First-principles data

first transition state (TS1) for HF2⁻ attack on SiH(OH)2-GeH3 (a cluster representing SiGe) leading to Si–Ge bond rupture in water, 3 further explicit waters, etchant at 1 mol/L, associative path; at this point: Si-F forms by ωB97M-V/SMD//B3LYP-D4 -> Si–Ge(leaving group) Wiberg bond index 0.91, IAO charge on the central Si atom 1.27 e, partial charge on the leaving germanium from intrinsic atomic orbital analysis 0.14 e, Si-F Wiberg bond order (forming bond) 0.17
amorphous InGaZnO4 cooled from the melt at 3 K/ps, Ga atom (neighbours O at 1.79, 1.80 and 1.85 Å; H at 1.68 Å; nearest metal Zn at 2.96 Å; 1.64 Å from the defect) at an O vacancy holding one H (charge +1; as H on metal; the missing O was bonded to 2 In, 1 Ga and 1 Zn; nearest metals Ga at 1.6 Å, Zn at 2.0 Å, In at 2.2 Å, In at 2.6 Å and Zn at 3.3 Å) by DFT (r2SCAN) (remark: not checked against measurements; a learned potential made the glass; without the cell's charged background, about 0.2 eV higher per unit of positive charge; with the core hole its sign may differ) -> initial-state Ga 1s binding energy relative to the average for gallium in the defect-free film 0.57 eV, initial-state contribution to the Ga 1s binding energy shift, referenced to the same atom with no defect present 0.76 eV